Calculated properties

GGA-PBEsol run on (10-10) trigonal ordered Ge0.75Sn0.25 surface in P-3m1, #164, H-terminated 7.2 Å slab finished: EA = 3.82 eV
r²SCAN run on Mg2SSe in P4/mmm, (110) surface, 8.0 Å film finished: EA = 2.79 eV
HSE06@PBE run on (010) orthorhombic ZrSi3O8 surface in Cmmm, #65, thickness t = 9.5 Å finished: EA = 3.50 eV
LDA run on ordered GaTe0.5Se0.5, sheet (remark: doubtful) finished: EA = 3.90 eV
LDA run on (010) monoclinic AlIn2Cu3O6 surface in C2/m, #12, thickness t = 9.6 Å finished: EA = 4.42 eV
r²SCAN+D3(BJ) run on Sc4AlGaN6 in C2/m, (010) surface, 9.2 Å film finished: EA = 2.17 eV
LAK run on rhombohedral Sb2Se2Te in R3m, #160, sheet, 1L (remark: doubtful) finished: EA = 4.39 eV
GGA-PBEsol run on (11-20) rhombohedral AlScO3 surface in R3c, #161, thickness t = 10.2 Å finished: EA = 2.83 eV
GGA-PBEsol run on (010) orthorhombic GeSc2Se2Te2 surface in Imm2, #44, thickness t = 5.7 Å finished: EA = 4.28 eV
GGA-PBEsol run on (010) α-PbF2 surface in Pnma, #62, thickness t = 9.6 Å finished: EA = 1.96 eV
GGA-PBE run on BaGa2As2 in P21/c, (010) surface, 10.1 Å film finished: EA = 3.44 eV
r²SCAN+D3(BJ) run on (110) zincblende BP surface, thickness t = 20.8 Å finished: EA = 5.07 eV